At the HSE06 ΔSCF on r²SCAN+rVV10 geometries level, a C atom (in a molecule with no bond to the surface; bonded to 3 H and C; C-C 1.52 Å) of intact adsorbed Zr(NEtMe)4 on α-cristobalite SiO<sub>2</sub>(101) surface with 4.9 single silanol groups per nm² (surface concentration Γ = 0.61 nm⁻²) (remark: its lab check passed, but had no case like this; at best metastable, as a reacted form is lower) shows a C 1s BE (vs. E<sub>vac</sub> of the adsorbate-free surface, one-point calibration to experiment) of 290.51 eV.

At the HSE06 ΔSCF on r²SCAN+rVV10 geometries level, a C atom (bonded to 3 H and C; one of 8 alike) of intact adsorbed Hf(OiPr)4 on surface-hydroxylated m-HfO<sub>2</sub>(-111) (2.3 OH_t and 2.3 OH_br per nm²) (surface concentration Γ = 0.57 nm⁻²) (remark: its lab check passed, but had no case like this) shows a C 1s BE (vs. E<sub>vac</sub> of the adsorbate-free surface, one-point calibration to experiment) of 289.53 eV.

According to PBEsol ΔSCF on r²SCAN+rVV10 geometries, a C atom (in C16H41HfN4; bonded to 3 H and C; one of 8 alike) of reacted Hf(NEt2)4 (turned into C16H41HfN4 (with H from the slab, on O)) on OH-terminated m-ZrO<sub>2</sub>(-111) (4.5 bridging OH nm⁻²) (surface concentration Γ = 0.56 nm⁻²) (remark: its lab check passed, but had no case like this; other products may be lower) has a C 1s BE (vs. E<sub>vac</sub> of the adsorbate-free surface, one-point calibration to experiment) of 289.66 eV.

At the HSE06 ΔSCF on r²SCAN+rVV10 geometries level, a C atom (bonded to 3 H and C; C-C 1.52 Å) of intact adsorbed Ru(EtCp)2 on bare β-Si3N4(0001) (coverage 0.67 per nm²) (remark: its lab check passed, but had no case like this; the surface is metastable, as it has a lower form; partly dissociated, with a bond stretched by over 18%) shows a C 1s BE (vs. E<sub>vac</sub> of the adsorbate-free surface, one-point calibration to experiment) of 291.57 eV.

At the PBEsol ΔSCF on r²SCAN+rVV10 geometries level, a C atom (bonded to 3 H and N) of intact adsorbed MeNH2 on Ru(0001) slab with an ordered (2×2) overlayer of O adatoms in threefold hcp positions (¼ monolayer) (surface concentration Γ = 0.99 nm⁻²) (remark: its lab check passed, but had no case like this) shows a C 1s core-level binding energy (CLBE, Fermi-level reference, aligned to one measured peak) of 285.55 eV.